DFT results

thermal atomic layer deposition of Rh on Rh(111) from RhH(PF3)4 and O3, with RhH(PF3)4 dosed first, doses: 10 Pa for 2 s then 100 Pa for 10 s, with 5 s purges by a mean-field microkinetic model on optB88-vdW//rev-vdW-DF2 (worse than guessing on published processes) (remark: this model missed its lab check; unlimited, CVD-like growth from an endless supply of gas) => net number of Rh atoms deposited per unit area per cycle at 100 °C 4.3 atoms/nm²